First-principles data

ZrCo6Ge3Si3 [P-6m2], at 1.5 gigapascals by optB88-vdW => N(E) within ~0.4 eV of EF 0.652 states/eV per atom
HgSnMgO3 [Pmm2], at 12 gigapascals by r2SCAN meta-GGA (remark: doubtful) => N(E) within ~0.4 eV of EF 0.073 states/eV per atom
Ta2NbCN2 [Cm] by vdW-DF => N(E) within ~0.4 eV of EF 0.245 states/eV per atom
Nb2Ti6Si7Ge [Pmmm], at 4 gigapascals by DFT (PBEsol) => N(E) within ~0.4 eV of EF 0.580 states/eV per atom
ordered Hf1.5Ti0.5N [Cc] by DFT-LDA => N(E) within ~0.4 eV of EF 0.486 states/eV per atom
Ti4Co7Al6 [Im-3m] by DFT (PBEsol) => N(E) within ~0.4 eV of EF 0.971 states/eV per atom, maximum spin magnetic moment on a single atom 0.450 Bohr magnetons
Cs4PF [Pmn21], +4.5% biaxial strain in the (001) plane, other dimensions held by optB88-vdW (remark: doubtful: it relaxed to a cell whose proportions differ from the given one's by over 8%) => N(E) within ~0.4 eV of EF 0.245 states/eV per atom, strain energy 20.60 meV atom⁻¹, average in-plane normal stress (+ tensile, − compressive) 1.666 GPa
Re3NbS5Se3 [P3m1] by r²SCAN+D3(BJ) => N(E) within ~0.4 eV of EF 0.687 states/eV per atom
TiSn3Se8 [Cmmm], at 1 gigapascals by rVV10 (remark: doubtful: the cells may differ in a second way, such as a distortion that only some of them made, so their differences needn't come from the stated change) => N(E) within ~0.4 eV of EF 0.466 states/eV per atom
Sn8C7Ge [P3m1] by SCAN (remark: doubtful) => N(E) within ~0.4 eV of EF 0.143 states/eV per atom
HfTaMoC3 [P-3m1] by WC => N(E) within ~0.4 eV of EF 0.356 states/eV per atom
KCoNiIn9 [P-6m2], (10-10) biaxial strain, ε = -2.4% by DFT (PBEsol) (remark: doubtful: the k-mesh, or the interpolation on it, may be too coarse) => N(E) within ~0.4 eV of EF 0.325 states/eV per atom
Ti5Nb2N7 [C2/m], C2/m-ordered, unlike-pair fraction 38% by DFT (PBE) => N(E) within ~0.4 eV of EF 0.439 states/eV per atom, relative energy taking the C2/m atomic ordering with 48% unlike-species pairs as zero 0.257 meV atom⁻¹
Nb3CO2 [P-3m1] by RPBE => N(E) within ~0.4 eV of EF 0.449 states/eV per atom
Zr2TiN3 [P21/m], +2% biaxial strain in the (010) plane, other dimensions held by DFT (PBEsol) => N(E) within ~0.4 eV of EF 0.381 states/eV per atom, strain energy 16.33 meV atom⁻¹, average in-plane normal stress (+ tensile, − compressive) 11.52 GPa
InSb [Pa-3] by r2SCAN meta-GGA => N(E) within ~0.4 eV of EF 0.105 states/eV per atom
Zr3Co2Ni2Si5 [Pmm2], on the lattice of Ti3Co2Ni2Si5 by AM05 => N(E) within ~0.4 eV of EF 0.351 states/eV per atom
RuCuAl2 [Amm2], -3% biaxial (001) strain at constant perpendicular cell length by DFT (PBE) => N(E) within ~0.4 eV of EF 0.326 states/eV per atom
IrPtNi6Si8 [Pm], +2.4% biaxial (001) strain at constant perpendicular cell length by optB88-vdW => N(E) within ~0.4 eV of EF 0.288 states/eV per atom
Ga3N2P [P3m1], (0001) biaxial strain, ε = -2% by DFT (PBE) => N(E) within ~0.4 eV of EF 0.069 states/eV per atom, strain energy 10.02 meV atom⁻¹, average in-plane normal stress (+ tensile, − compressive) -5.375 GPa
Hf2ZrSnTe8 [P2/m] by r²SCAN+rVV10 => N(E) within ~0.4 eV of EF 0.284 states/eV per atom
La3TiAl2O9 [P4/mmm], +1% uniaxial strain along [110] by DFT (PBE) => N(E) within ~0.4 eV of EF 0.205 states/eV per atom, spin polarization near the Fermi level 30.01 %, maximum spin magnetic moment on a single atom 0.515 Bohr magnetons, strain energy 0.858 meV atom⁻¹, tension-positive uniaxial stress 2.523 GPa
CaFe2S4 [I41/amd] by DFT (PBE) => N(E) within ~0.4 eV of EF 0.658 states/eV per atom, maximum spin magnetic moment on a single atom 1.256 Bohr magnetons
W2Sn2SSe7 [P3m1] by r2SCAN meta-GGA => N(E) within ~0.4 eV of EF 0.202 states/eV per atom